Calculated properties

A surface W atom (bonded to 10 W, and to O and Si of the adsorbate; 0.1 Å above the adsorbate-free surface's top heavy atom) beside intact adsorbed Si(OEt)4 on bare W(110) slab (adsorption density 0.88 nm⁻²) was studied in RPBE ΔSCF on r²SCAN+rVV10 geometries (remark: its lab check passed, but had no case like this; partly dissociated, with a bond stretched by over 18%; at best metastable, as a reacted form is lower), where its binding energy of the W 4f7/2 photoemission line (zero at the Fermi level, calibrated using one measured line) equals 31.27 eV and its W 4f7/2 BE shift from the substrate signal equals -0.13 eV.

A W atom (bonded to 2 O at 2.18 to 2.26 Å and 10 W at 2.65 to 3.21 Å; 3.6 Å from the defect's centre; in the electrode's outer plane) at F on O's site (1.8 Å into the amorphous Al2O3 from the electrode's outer plane) in a stack of metal-insulator-metal stack (amorphous Al2O3, W(110) electrodes, O excess of 6.2 atoms/nm²) was studied in LAK ΔSCF on r²SCAN geometries (remark: atoms' shifts narrowly missed their lab check; one small model of the interface; the stack has a lower, rebuilt form; includes a wider rearrangement of the stack; atoms move off their sites), where its W 4f7/2 CEBE (zero at EF, scale calibrated to one measured line) equals 31.25 eV and its W 4f binding energy shift with respect to the average peak position within the electrode without the defect equals 0.06 eV.